| Compound | Case | Functional | Remark | Result |
|---|---|---|---|---|
| scission of the Si-N bond of SiF$_{3}$-NHSiH$_{3}$ (a Si3N4 model cluster) by HF$_{2}$⁻ in aqueous solution | 1 further explicit water, etchant at 1 mol/L, an alternative to the lowest path found, associative path | ωB97M-V/C-PCM//B3LYP-D4 | this method missed its lab check; rough, as a constrained structure stands in for a saddle; the vibrations don't confirm a saddle; with so few waters the barrier may be far off; ωB97M-V's Si-N barriers are far below those from measured etch rates | activation free energy at 25 °C (largest rise from the reactants or any earlier minimum) 37.3 kJ mol⁻¹ |
| breaking of the Sc-O bond in a cluster model of Sc$_{2}$O$_{3}$, Sc(OH)$_{2}$(H$_{2}$O)-OSc(OH)$_{2}$(H$_{2}$O), on reaction with HF in the aqueous phase | 3 further explicit waters, etchant at 1 mol/L, a path on which the metal first binds the new group | ωB97M-V/SMD//B3LYP-D4 | this method missed its lab check; the metal has fewer neighbors than in many solids, so may react far more easily than its film; the metal may hold too few waters; ωB97M-V's barriers on metals are below measured ones; forms with a further bridge, which can be much lower, were left out | activation free energy at 25 °C (largest rise from the reactants or any earlier minimum) 42.9 kJ mol⁻¹; common logarithm of the transition-state theory (TST) rate per bond per second in 1 molar etchant at 25 °C 5.3 |
| aqueous-phase reaction in which the HO$_{2}$⁻ anion oxidizes the Si-H bond of a Si(SiH$_{3}$)$_{3}$-H cluster used to model silicon | 4 further explicit waters, etchant at 1 mol/L, multistep oxidation | PBE0-D3(BJ)/SMD//B3LYP-D4 | this method missed its lab check | activation free energy at 25 °C (largest rise from the reactants or any earlier minimum) 81.5 kJ mol⁻¹; common logarithm of the transition-state theory (TST) rate per bond per second in 1 molar etchant at 25 °C -1.5 |
| OH⁻ attack on a Cd(OH)(H$_{2}$O)$_{2}$-SH cluster representing CdS with Cd–S bond rupture in aqueous medium | 3 further explicit waters, etchant at 1 mol/L, hydrolysis | ωB97M-V/SMD//B3LYP-D4 | this method missed its lab check; the metal has fewer neighbors than in many solids, so may react far more easily than its film; the metal may hold too few waters; ωB97M-V's barriers on metals are below measured ones | activation free energy at 25 °C (largest rise from the reactants or any earlier minimum) 60.8 kJ mol⁻¹; common logarithm of the transition-state theory (TST) rate per bond per second in 1 molar etchant at 25 °C 2.1 |
| the aqueous cleavage of the Ge-O bond of GeF3-OSiH3 (a cluster model of SiGe's oxide) by acid hydrolysis with H3O⁺ | 3 further explicit waters, etchant at 1 mol/L, an alternative to the lowest path found, associative path | LC-ωPBE-D3(BJ)/SMD//B3LYP-D4 | this method missed its lab check; rough, as a constrained structure stands in for a saddle; the vibrations don't confirm a saddle | activation free energy at 25 °C (largest rise from the reactants or any earlier minimum) 52.9 kJ mol⁻¹ |
| neutral hydrolysis of the Si-O bond of Si(CH$_{2}$CH$_{2}$CF$_{3}$)(OH)$_{2}$-OSiH$_{3}$ in water (cluster model of a low-k film or silane monolayer) | 3 further explicit waters, in pure water, associative path | r2SCAN-D4/SMD//B3LYP-D4 | this method missed its lab check | activation free energy at 25 °C (largest rise from the reactants or any earlier minimum) 89.8 kJ mol⁻¹; common logarithm of the transition-state theory (TST) rate per bond per second in pure water at 25 °C -2.9 |
| wet-chemical Si-H bond oxidation by aqueous H$_{2}$O$_{2}$ in a SiH(SiH$_{3}$)F-H cluster representing silicon | 3 further explicit waters, etchant at 1 mol/L, multistep oxidation | ωB97M-V/SMD//B3LYP-D4 | this method missed its lab check | activation free energy at 25 °C (largest rise from the reactants or any earlier minimum) 112.2 kJ mol⁻¹; common logarithm of the transition-state theory (TST) rate per bond per second in 1 molar etchant at 25 °C -6.9; log_10 of the per-bond second-order Eyring rate constant (M⁻¹ s⁻¹) at 25 °C in the dilute limit -6.9 |
| H$_{3}$PO$_{4}$-assisted attack of water on Si(OH)$_{3}$-OHf(OH)$_{3}$ (a cluster representing hafnium silicate) that breaks the Si–O bond in aqueous solution | 3 further explicit waters, etchant at 1 mol/L, an alternative to the lowest path found, associative path | PBE0-D3(BJ)/SMD//B3LYP-D4 | this method missed its lab check; the metal has fewer neighbors than in many solids, so may react far more easily than its film; the metal may hold too few waters; forms with a further bridge, which can be much lower, were left out | activation free energy at 25 °C (largest rise from the reactants or any earlier minimum) 86.2 kJ mol⁻¹ |
| Si-Si cleavage reaction between F⁻(aq) and the Si(OH)$_{3}$-SiH$_{2}$F cluster model of silicon | 3 further explicit waters, etchant at 1 mol/L, an alternative to the lowest path found, associative path | r2SCAN-D4/SMD//B3LYP-D4 | this method missed its lab check | activation free energy at 25 °C (largest rise from the reactants or any earlier minimum) 46.8 kJ mol⁻¹ |
| F⁻(aq) cleavage of Si-O in Si(C$_{6}$H$_{5}$)(OH)$_{2}$-OSiH$_{3}$, a model cluster for a low-k film or a monolayer of silane | 3 further explicit waters, etchant at 1 mol/L, associative path | ωB97M-V/SMD//B3LYP-D4 | this method missed its lab check | activation free energy at 25 °C (largest rise from the reactants or any earlier minimum) 57.7 kJ mol⁻¹; common logarithm of the transition-state theory (TST) rate per bond per second in 1 molar etchant at 25 °C 2.7; log_10 of the per-bond second-order Eyring rate constant (M⁻¹ s⁻¹) at 25 °C in the dilute limit 2.7 |
| aqueous oxidation of the Ge-Si bond of Ge(OH)-Si at a corner of a ten-atom cage cut from silicon and capped with H, as on a (111) face, with Si elsewhere (a cluster model of SiGe) by HO2⁻ | 3 further explicit waters, etchant at 1 mol/L, multistep oxidation | ωB97M-V/SMD//B3LYP-D4 | this method missed its lab check; ωB97M-V's barriers for Ge and SiGe are far above those from measured etch rates | activation free energy at 25 °C (largest rise from the reactants or any earlier minimum) 30.5 kJ mol⁻¹; common logarithm of the transition-state theory (TST) rate per bond per second in 1 molar etchant at 25 °C 7.5 |
| the aqueous cleavage of the Si-H bond of SiH2(SiH3)-H (a cluster model of silicon) by water (helped by H3PO4) | 3 further explicit waters, etchant at 1 mol/L, direct path with no adduct | ωB97M-V/C-PCM//B3LYP-D4 | this method missed its lab check | activation free energy at 25 °C (largest rise from the reactants or any earlier minimum) 146.8 kJ mol⁻¹; common logarithm of the transition-state theory (TST) rate per bond per second in 1 molar etchant at 25 °C -12.9 |